1. V5Pd [C2/m], (100) surface, 17.7 Å film: DFT-PBEsol surface energy 3.23 J/m2
2. Hf2IrPd intermetallic [Cmcm], (010) facet, 9.6 Å slab: PET-OMat-S (machine-learned potential) surface energy 1.57 J/m2
3. Ta4W3Mo4 [C2/m], (100) surface, 14.3 Å film: DFT-HSE06 (remark: doubtful: it includes the strain energy of another functional's geometry) surface energy 3.50 J/m2
4. Hf2MoZn2 [Cmmm], (100) surface, 3.6 Å film: r²SCAN+SOC (remark: doubtful: it includes the strain energy of another functional's geometry) surface energy 1.93 J/m2
5. CaLa intermetallic [P4/nmm], (110) facet, 10.5 Å slab: DFT-PBEsol surface energy 0.69 J/m2
6. Ag4CuIn [Amm2], (010) surface, 7.4 Å film: PET-MAD-S 1.6 (machine-learned potential) surface energy 0.90 J/m2
7. ordered AlP0.5As0.5 [R-3m], (11-20) facet, 5.4 Å slab: DFT-r2SCAN surface energy 0.93 J/m2
8. CdZn4SSe4 [I-4m2], (100) facet, 6.0 Å slab: DFT (LDA) (remark: doubtful: it includes the strain energy of another functional's geometry) surface energy 0.54 J/m2
9. Ti2MoGe2 [P4/mbm], (100) surface, 13.2 Å film: SevenNet-0 (machine-learned potential) surface energy 1.96 J/m2
10. PtAg2Cu3 intermetallic [Pmmm], (110) facet, 4.4 Å slab: rMS-RPBEl (remark: doubtful: it includes the strain energy of another functional's geometry) surface energy 1.10 J/m2
11. BaSbAs [P2_1/m], (010) facet, 10.7 Å slab: DFT-HSE06 (remark: doubtful: it includes the strain energy of another functional's geometry) surface energy 0.49 J/m2
12. CuO2Br [R-3m], (11-20) facet, 6.3 Å slab: DFT-PBEsol surface energy 0.51 J/m2
13. EuIr2Si2 (europium iridium silicide) [I4/mmm], (100) facet, 8.1 Å slab: DFT-HSE06 (remark: doubtful: it includes the strain energy of another functional's geometry) surface energy 1.90 J/m2
14. Mn2Ga5 intermetallic [P4/mbm], (100) facet, 8.7 Å slab: BEEF-vdW (remark: doubtful: it includes the strain energy of another functional's geometry) surface energy 1.05 J/m2
15. Ti4MoC4 (titanium molybdenum carbide) [I4/m], (100) facet, 13.5 Å slab: SG4 (remark: doubtful: it includes the strain energy of another functional's geometry) surface energy 2.84 J/m2
16. Fr2MgF4 (francium magnesium fluoride) [I4/mmm], (100) facet, 6.3 Å slab: PET-MAD-S 1.6 (machine-learned potential) surface energy 0.40 J/m2